Calculated properties

Within LDA, hexagonal tin ditelluride (SnTe2) (P63mc) (remark: doubtful) is found to have a mean density of states in a window of roughly ±0.2 eV centred on EF of 0.536 states/eV per atom.

rhombohedral MgLuPd4In2 (R-3m) (-0.75% [0001] uniaxial strain) was studied in PET-MAD-S 1.6 (machine-learned potential), where its cell volume per atom equals 17.5 Å³/atom.

Sr2LaFe3O9 (P-3m1) (-0.5% biaxial strain in the (0001) plane) was studied in r2SCAN, where its ε⊥ (normal to the (0001) plane) equals 0.272 %.

Within WC, α-zirconium (P63/mmc) is found to have a mean density of states in a window of roughly ±0.2 eV centred on EF of 1.113 states/eV per atom and an average electron speed at the Fermi level of 2.872 10⁵ m/s.

orthorhombic PtPdNiGa (Pmmm) was studied in OFR2, where its magnetic moment equals 0.19 μ_B/atom.

Within MACE-MPA-0 (machine-learned potential), K2CaPbCl6 (Fm-3m) (remark: without LO-TO splitting) is found to have a highest optical phonon frequency at Γ of 260 cm-1.

orthorhombic Pt5Ti2Al7 (Cmmm) was studied in PBEsol, where its E_form equals -0.83 eV per atom.

triclinic NbSeTe (P1) was studied in r2SCAN+D3(BJ), where its calculated E_gap equals 0.00 eV.

tetragonal Zn2Cd2SSe3 (P-421m) was studied in SevenNet-0+D3(BJ) (machine-learned potential), where its frequency of the lowest Γ-point optical mode (negative values denote imaginary frequencies) equals 34.51 cm-1.

Within LDA, tetragonal nickel oxide (NiO) (I4/mmm) (up-up-down spin configuration) (remark: doubtful) is found to have a magnetic energy difference E − E(FM start) of -58.73 meV per Ni atom.

rhombohedral NaSn2As2 (R-3m) (+0.75% [1-100] uniaxial strain) was studied in r2SCAN (remark: doubtful: this method may have relaxed the cell to another structure than the given one), where its mean density of states in a window of roughly ±0.2 eV centred on EF equals 0.222 states/eV per atom, its strain energy Es equals -0.222 meV atom⁻¹ and its axial stress under uniaxial loading (tensile positive) equals -0.386 GPa.

Within PBEsol, rhombohedral LuZnPO (R-3m) (-1.2% [0001] uniaxial strain) is found to have a calculated direct band gap of 1.096 eV.